Compound, Symmetry, Case, Functional, Remark, Result
S4 Se1 Te3 Zn8, #156, -, HSE06@PBE, -, calculated Eg (direct) 1.276 eV
Br1 Cl1 Cu2, #156, -, GFN1-xTB (tight binding), -, minimum optical phonon frequency ω_min at the Γ point (imaginary modes negative) 22.09 1/cm
Mn2STe, P3m1, at 1.5 GPa, DFT-PBE, -, magnetic moment per atom 2.42 Bohr magnetons per atom
HfRu3Nb2N6, P3m1, -, r2SCAN+SOC, -, calculated band gap 0.00 eV
B7 P8 Sb1, #187, -, PET-MAD-S 1.6 (machine-learned potential), doubtful: it includes the strain energy of another functional's geometry, formation energy per atom 0.28 eV atom⁻¹
C2 Ge2 Nb1 Si3, #38, -, DFT-PBEsol, -, volume per atom 15.6 Å³/atom
cadmium zinc chloride (CdZnCl4), -, two-dimensional structure, DFT-r2SCAN, -, calculated Eg (direct) 4.693 eV
copper magnesium cadmium antimonide (Cu3Mg2CdSb4), #111, at 8 GPa, DFT-PBEsol, -, cell length a 5.753 Å; cell length c 6.526 Å; theoretical density 6.448 g/cm^3; mean nearest-neighbour (NN) spacing 2.583 Å; shortest bond length from Sb to its first coordination sphere 2.491 Å; first-shell Sb bond distance (max.) 2.798 Å